First-principles data

We ran PBE0-D3(BJ) on the gas-phase reaction Ta(tBu)Cl4 → TaHCl4 + Me2C=CH2 (remark: not checked against measurements) and found that its 298 K reaction enthalpy is 93.5 kJ/mol and its ΔS_rxn at 298 K and 1 bar is 170 J/(mol K).
When the gas-phase dissociation GaMe2(SH) → GaMe2 + SH is calculated with PBE0-D3(BJ)//ωB97X-D3(BJ) (remark: not checked against measurements), the ΔE_diss(0 K) is 3.77 eV.
We ran B2GP-PLYP-D3(BJ)//ωB97X-D3(BJ) on the gas-phase dissociative ionization e⁻ + Nb(NtBu)H3 → NbH3⁺ + NtBu + 2 e⁻ (remark: not checked against measurements) and found that its 0 K thermochemical limit for the reaction is 14.40 eV.
We ran r²SCAN+rVV10 on a neutral Sb atom on Si's site in hydrogen-covered Si(001) (2×1 reconstruction, lateral strain −1.5%) (in-plane supercell area of 2.29 nm²) and found that its mean length of the Sb atom's bonds to the host (in the second atomic layer) is 2.58 Å and its mean length of the Sb atom's bonds to the host (in the top atomic layer, without that site's H) is 2.62 Å.
When H2 adsorbed on SiOCH-like methylated a-SiO2 (2.8 Si-CH3/nm², 1.4 OH/nm²) after MoCl5 has reacted with surface O-H to give surface O-MoCl4 and release HCl (A = 1.45 nm² per cell) is calculated with transition-state theory on r²SCAN+rVV10 (remark: not checked against measurements; one patch of a glass that a learned potential made; the reference surface relaxed to a lower form; the slab may have a lower form), the base-10 logarithm of the Arrhenius A factor for non-dissociative desorption in s⁻¹ at 250 °C is 11.8, the common logarithm of k_des in s⁻¹ for the molecularly adsorbed species leaving intact at 150 °C is 12.5, the common logarithm of k_des in s⁻¹ for the molecularly adsorbed species leaving intact at 250 °C is 12.3, the common logarithm of k_des in s⁻¹ for the molecularly adsorbed species leaving intact at 350 °C is 12.2 and the common logarithm of k_des in s⁻¹ for the molecularly adsorbed species leaving intact at 450 °C is 12.1.
When the elementary step CNH* + * → CN* + H* on Mo5Si3(110) with Si termination is calculated with rev-vdW-DF2 (remark: this method missed its lab check), the activation barrier relative to the adsorbed reactant is 0.76 eV.
When an O vacancy in amorphous In-Ga-Zn oxide (In:Ga:Zn = 2:1:2) (161-atom sample no. 3) is calculated with DD-PBE0 + transition-state theory with r²SCAN prefactors (remark: a learned potential made the glass; not checked against measurements), the log10 D (cm²/s) at 100 °C, EF at the CBM, with trapping in charge state 0 is -23.4, the log10 D (cm²/s) at 200 °C, EF at the CBM, with trapping in charge state 0 is -18.5, the log10 D (cm²/s) at 300 °C, EF at the CBM, with trapping in charge state 0 is -15.2 and the log10 D (cm²/s) at 400 °C, EF at the CBM, with trapping in charge state 0 is -13.0.
We ran r2SCAN on interstitial O in amorphous Ga-Zn oxide (Ga:Zn = 2:1) (charge -2, as an oxide ion, with O bonded to Ga at 1.88 Å, Zn at 1.95 Å, Ga at 2.07 Å, Zn at 2.17 Å) (remark: a learned potential made the glass) and found that its highest harmonic LVM wavenumber of the defect in a rigid host is 614 cm⁻¹ and its q_Bader of that O is -1.32 e.
We ran transition-state theory on RPBE//r²SCAN+rVV10 on the reaction N2H4(g) → NH2* + NH2* (dissociative adsorption; NH2 goes to the Ga rest atom and NH2 to the Ga adatom) at an adatom and the nearest rest atom (bare Ga and bare Ga) on clean GaN(0001)-2×2 with Ga adatoms (1.05 nm² cell) (remark: r2SCAN+rVV10 missed its lab check on barriers) and found that its log10 of the reaction rate per free site in s⁻¹ from the gas at 1 Torr and 700 °C is 1.0, its log10 of the reaction rate per free site in s⁻¹ from the gas at 1 Torr and 900 °C is 1.2, its log10 of the reaction rate per free site in s⁻¹ from the gas at 1 Torr and 1100 °C is 1.4, its log10 of the rate coefficient in s⁻¹ for crossing the barrier out of the adsorbed state at 700 °C is 8.3, its log10 of the rate coefficient in s⁻¹ for crossing the barrier out of the adsorbed state at 900 °C is 9.2 and its log10 of the rate coefficient in s⁻¹ for crossing the barrier out of the adsorbed state at 1100 °C is 9.9.
We ran HSE06-D3(BJ)//r²SCAN+rVV10 on the reaction Zn* + 2 F* + 2 SiH4(g) → Zn vacancy + ZnH2(g) + 2 SiH3F(g) at a top Zn atom (originally bonded to 5 F) on (110) ZnF2 surface (surface area of 1.65 nm² per cell) (remark: r2SCAN+rVV10 missed its lab check on which materials etch) and found that its overall energy of reaction per atom etched is 2.38 eV.
We ran optB88-vdW//rev-vdW-DF2 on Ru(tmm)(CO)3 adsorbed on Al-terminated RuAl(100) (tmm: trimethylenemethane) (remark: the same calculation in rev-vdW-DF2 missed its lab check on binding energies) and found that its free energy of adsorption with harmonic vibrational contributions at 200 °C and 10 Pa is -0.35 eV, its free energy of adsorption with harmonic vibrational contributions at 300 °C and 10 Pa is -0.07 eV and its free energy of adsorption with harmonic vibrational contributions at 400 °C and 10 Pa is 0.21 eV.
When the band of the symmetric N-H stretch of weakly hydrogen-bonded NH2 bonded to Al (3 modes per cell) at the reacting site after the step N-H* + HfCl4 → N-HfCl3* + HCl on AlN(10-10) passivated with one NH2 group on every outermost Al and one H atom on every outermost N (in-plane cell area of 0.9 nm²) is calculated with r²SCAN+rVV10 (remark: not checked against measurements; noisy force constants; the product may have lower forms), the out-of-plane IR intensity per cell is 14 km/mol.